First-principles data

compound; symmetry; case; functional; isotropic hyperfine interaction with the oxygen-17 nucleus [MHz]; ¹⁷O dipolar hyperfine coupling T (A∥ = a_iso + 2T) [MHz]; integrated spin magnetization in the atom's Voronoi volume [electrons]
monoclinic HfO2; P21/c; F on O's site next to Si on Hf's site, charge 0, spin 1/2, on the O site with 3 Hf at a mean 2.08 Å, about C1 symmetry, nucleus: O with 3 Hf at 2.09 to 2.16 Å, 2.49 Å from the atom with the most spin; PBEsol on HSE06 geometries; -28.8; -4.11; 0.043